Computed values

| Compound | Space group | System | Method | Remark | Result | experimental value |
|---|---|---|---|---|---|---|
| AgScP2S6 | P-31c | - | DD-r2SCANH with spin-orbit coupling | - | theoretical band gap 3.27 eV | - |
| magnesium aluminate spinel | Fd-3m | temperature: 300, grain: 20 | Boltzmann equation in PET-MAD, on a structure that the potential relaxed and DFT didn't | - | share of the lattice thermal conductivity that is tunnelling between modes at 300 K by the Boltzmann equation in a learned potential 3.39 %; share of the heat-carrying phonons' scattering that is by four-phonon collisions at 300 K by the Boltzmann equation in a learned potential 2.4 %; free path beyond which half of the heat is carried at 300 K by the Boltzmann equation in a learned potential 69.9 nm; lattice thermal conductivity along a at 300 K by the Boltzmann equation in a learned potential 33.64 W/(m K); lattice thermal conductivity along b at 300 K by the Boltzmann equation in a learned potential 33.64 W/(m K); lattice thermal conductivity along c at 300 K by the Boltzmann equation in a learned potential 33.64 W/(m K) | thermal conductivity 15 W/(m K) (ceramic), thermal conductivity 14.6 W/(m K) (spinel, 298 K) |
| LuZr2NbO8 | C2 | (100) facet | DFT (r2SCAN) | - | surface energy 1.14 J/m² | - |
| MgTi2N3 | P-3m1 | - | DFT (r2SCAN) | - | net moment 0.00 μB per atom | - |
| Ag2MgSiSe4 | I-42m | - | r2SCAN's bands fitted to HSE06's (with spin-orbit coupling) | - | band gap of the bands used, in HSE06 with spin-orbit coupling 1.80 eV | - |
| MgNiO2 | P4/mmm | temperature: 300 | Boltzmann equation in PET-OMat, on a structure that the potential relaxed and DFT didn't | - | share of the lattice thermal conductivity that is tunnelling between modes at 300 K by the Boltzmann equation in a learned potential 2.00 %; share of the heat-carrying phonons' scattering that is by four-phonon collisions at 300 K by the Boltzmann equation in a learned potential 5.0 %; free path beyond which half of the heat is carried at 300 K by the Boltzmann equation in a learned potential 145.5 nm; lattice thermal conductivity along a at 300 K by the Boltzmann equation in a learned potential 23.90 W/(m K); lattice thermal conductivity along b at 300 K by the Boltzmann equation in a learned potential 23.90 W/(m K); lattice thermal conductivity along c at 300 K by the Boltzmann equation in a learned potential 22.43 W/(m K) | - |
| Rb2HgGe | Cmcm | - | DFT (r2SCAN) | - | net moment 0.00 μB per atom | - |
| GdWN3 | Pna21 | - | hybrid DFT (HSE06) | - | theoretical least direct gap 2.08 eV | - |
| BiRuIrTeSe2 | Pc | - | optB86b-vdW | - | net moment 0.00 μB per atom | - |
| Sr2PaP3 | C2/m | no spin | r2SCAN+rVV10 | - | theoretical least direct gap 1.14 eV | - |
| BaCuSi2O6 | I4/mmm | - | r2SCAN+U with the gap of HSE06, with independent particles | - | film's extinction coefficient k at 248 nm 0.18; film's refractive index n at 248 nm 1.87 | - |
| Cs2Rb3KTa2O8 | R3 | - | PBE0 | - | energy of formation -2.26 eV per atom | - |
| Tl2BaSnTe4 | Ama2 | - | r2SCAN+rVV10 | - | density 6.90 g/cm³; energy above competing phases -6 meV/atom; cohesive energy 3.32 eV/atom | - |
| strontium zinc oxysulfide | R3m | - | rev-vdW-DF2 | - | theoretical least direct gap 2.31 eV | - |
| BeB11C3 | Cm | - | DFT (r2SCAN) | - | net moment 0.00 μB per atom | - |
| Ag2Mg5Cd3I18 | P321 | (0001) facet | r2SCAN+rVV10 | - | ionization potential 5.96 eV | - |
| LiZr2Ir2CuSn2 | R3m | - | r2SCAN+rVV10 | - | energy of formation -0.69 eV per atom | - |
| cation-ordered orthorhombic zinc titanium nitride | - | gap: HSE06, wavelength: 248, period: 100, width: 30, height: 150 | an index that was given by hand | with an index that was given by hand | wire-grid extinction ratio at 248 nm 48.0 dB; wire-grid transmittance at 248 nm 42 %; film's refractive index n at 248 nm 2.73; film's extinction coefficient k at 248 nm 1.50 | - |
| Ca3La7Ce3N13 | Cm | - | DFT (r2SCAN) | - | lattice thermal conductivity along a at 300 K by the Boltzmann equation in r2SCAN 1.73 W/(m K); lattice thermal conductivity along b at 300 K by the Boltzmann equation in r2SCAN 2.59 W/(m K); lattice thermal conductivity along c at 300 K by the Boltzmann equation in r2SCAN 1.58 W/(m K); free path beyond which half of the heat is carried at 300 K by the Boltzmann equation in r2SCAN 9.4 nm; mean lattice thermal conductivity with one isotope of each element at 300 K by the Boltzmann equation in r2SCAN 1.98 W/(m K); share of the heat-carrying phonons' scattering that is by four-phonon collisions at 300 K by the Boltzmann equation in r2SCAN 13.6 % | - |
| Li2CuSb | Cmcm | - | DFT (r2SCAN) | - | net moment 0.00 μB per atom | - |
| Al4CON2 | I-42m | - | G₀W₀@r2SCAN | - | theoretical least direct gap by G0W0 with spin-orbit coupling 4.26 eV; theoretical excess of the least direct gap over the band gap by G0W0 with spin-orbit coupling 0.56 eV | - |
| (Se2S2)(SO3F)2 | P-1 | - | HSE06+D3 | - | volume 16.3 Å³ per atom | - |
| ordered In0.8Ga0.2N | P42/mnm | gap: HSE06 | r2SCAN+rVV10 with the gap of HSE06, with independent particles | - | thickness for an optical density of 3 at 193 nm 91 nm; film's refractive index n at 193 nm 2.21; film's extinction coefficient k at 193 nm 1.15 | - |
| RbBaBiInO6 | F-43m | - | DFT (r2SCAN) | - | net moment 0.10 μB per atom | - |
| Tc5Si3 | I4/mcm | - | DFT (r2SCAN) | - | resistivity at 300 K of a square wire 8 nm wide in r2SCAN 103.4 μΩ cm | - |
| zinc cobaltite | Fd-3m | (211) facet, no spin | DFT (r2SCAN) | may be polar | surface energy 2.33 J/m² | - |
| ThPt | Cmcm | - | DFT (r2SCAN) | - | logarithmic mean energy of the phonons that couple in r2SCAN 7.9 meV; product of λ and the phonons' mean square energy 32 meV² | - |
| Cs2GeICl3 | Pnma | window: 120 400 | DFT (r2SCAN) | - | scattering efficiency of the strongest Raman line between 120 and 400 cm⁻¹ 1058.3 10⁻⁹ per cm and steradian; scattering efficiency of all the Raman lines between 120 and 400 cm⁻¹, longitudinal ones aside 2516.8 10⁻⁹ per cm and steradian; share of the strongest Raman line between 120 and 400 cm⁻¹ in the spectrum's area 36 %; highest vibration at Γ, without the longitudinal shift 297 cm⁻¹ | - |
| RaBeSiS4 | I-4 | - | DFT (r2SCAN) | - | reflectance at 58.4 nm by TDDFT 18.2 %; reflectance at 30.4 nm by TDDFT 0.28 %; depth of absorption at 58.4 nm by TDDFT 10.5 nm; depth of absorption at 30.4 nm by TDDFT 172.5 nm; depth of absorption at 30.4 nm over that at 58.4 nm 16.4 | - |
| Y2Os3Ge5 | C2/c | - | DFT (r2SCAN) | - | energy of formation -0.50 eV per atom | - |
| Ti2VWC4 | P2/m | - | linear response in r2SCAN | - | electron-phonon coupling λ 0.68 | - |
| Ag2ZnGeTe4 | I-4 | temperature: 300, bands: hse06, carriers: electrons, doping: 19 | strained cells' levels (r2SCAN, without spin-orbit coupling) | - | electrons' deformation potential 4.9 eV | - |